Simulation summary

Crystal  Space group  System  Method  Remark  Surface energy [J/m²]
CuIn2AsS2  I-4m2, tetragonal  (100)-oriented surface, slab thickness = 6.1 Å  r²SCAN  -  0.6
ZrTiAs2  R3m  (11-20) surface, 5.5 Å film  GGA-PBEsol  -  1.6
BaSrPdAg  F-43m, cubic  (110)-oriented surface, slab thickness = 16.2 Å  r²SCAN  -  0.5
Ti5Pd  Cmmm, orthorhombic  (100)-oriented surface, slab thickness = 8.7 Å  MEAM (force field)  -  2.6
Ti3MoC4  C2/m, monoclinic  (010)-oriented surface, slab thickness = 7.6 Å  r2SCAN+D3(BJ)  -  3.9
Sc2ZrCoCu2Al3  Amm2, orthorhombic  (010)-oriented surface, slab thickness = 5.7 Å  HSE  doubtful: it includes the strain energy of another functional's geometry  1.6
MgZnS2  Pmc21, orthorhombic  (010)-oriented surface, slab thickness = 13.5 Å  mBEEF  doubtful: it includes the strain energy of another functional's geometry  0.6
HfZrNb2Sn2  I4mm, tetragonal  (100)-oriented surface, slab thickness = 8.0 Å  SOGGA  doubtful: it includes the strain energy of another functional's geometry  2.3
CoPdZn2  P4/mmm, tetragonal  (110)-oriented surface, slab thickness = 8.2 Å  GAM  doubtful: it includes the strain energy of another functional's geometry  1.3
Sc2BiS  R-3m  (11-20) surface, 5.7 Å film  r2SCAN+SOC  -  0.9
LaTi2Rh2  I4/mmm  (100) surface, 8.5 Å film  GGA-PBEsol  -  1.8
IrRh3  I4/mmm, tetragonal  (100)-oriented surface, slab thickness = 7.6 Å  GGA-PBEsol  -  3.0
Ca2PtAu  P4/mmm  (110) surface, 9.9 Å film  r2SCAN+SOC  -  0.8
Mn3Ga2Al  Cmmm, orthorhombic  (100)-oriented surface, slab thickness = 7.6 Å  DFT-LDA  doubtful: it includes the strain energy of another functional's geometry  2.4
BaRh2In  R-3m, rhombohedral  (11-20)-oriented surface, slab thickness = 4.6 Å  r²SCAN  -  1.0
V3Ir  Fm-3m, cubic  (110)-oriented surface, slab thickness = 8.4 Å  r2SCAN+rVV10  -  3.3
Hf2ZrNbN4  R-3m  (11-20) surface, 7.9 Å film  GGA-PBEsol  -  2.9
Sc3Pd2  P4/mbm, tetragonal  (100)-oriented surface, slab thickness = 7.3 Å  BLYP  doubtful: it includes the strain energy of another functional's geometry  1.3
CrRh5  Cmmm  (010) surface, 5.6 Å film  r2SCAN+rVV10  doubtful: it includes the strain energy of another functional's geometry  2.8
SrPt2GaAl  I-4m2, tetragonal  (100)-oriented surface, slab thickness = 4.2 Å  GGA-PBEsol  -  1.2
NbNiSi  Pnma, orthorhombic  (001)-oriented surface, slab thickness = 7.0 Å  r²SCAN  -  2.9
Zr2FeIn  P4/mmm, tetragonal  (110)-oriented surface, slab thickness = 8.9 Å  r²SCAN  doubtful  1.5
ScRhAu2  I-4m2, tetragonal  (100)-oriented surface, slab thickness = 8.1 Å  r2SCAN+SOC  doubtful: it includes the strain energy of another functional's geometry  1.7
U2SbN2  I4/mmm, tetragonal  (101)-oriented surface, slab thickness = 10.9 Å  DFT-LDA  -  1.6
ThSb  Pm-3m  (110) surface, 10.8 Å film  HSE  doubtful: it includes the strain energy of another functional's geometry  0.8
YbGa  Pm-3m, cubic  (110)-oriented surface, slab thickness = 5.0 Å  PET-OMat-S (machine-learned potential)  -  1.1
Sr2As  I4/mmm  (100) surface, 11.9 Å film  BEEF-vdW  doubtful: it includes the strain energy of another functional's geometry  0.5
Mg2CdZnO4  I-42m, tetragonal  (100)-oriented surface, slab thickness = 7.1 Å  DFT-LDA  doubtful: it includes the strain energy of another functional's geometry  2.6
Ca2MgWO6  P21/c  (010) surface, 11.1 Å film  AM05  doubtful: it includes the strain energy of another functional's geometry  1.4
Ag2HgSiS3Te  Cm, monoclinic  (010)-oriented surface, slab thickness = 11.9 Å  PET-MAD-S 1.6 (machine-learned potential)  -  0.3
orthorhombic CsAgCl2  -  (001)-oriented surface, slab thickness = 11.1 Å  r²SCAN  -  0.2
Sn2Te5  C2/m, monoclinic  (100)-oriented surface, slab thickness = 17.5 Å  HSE  -  0.1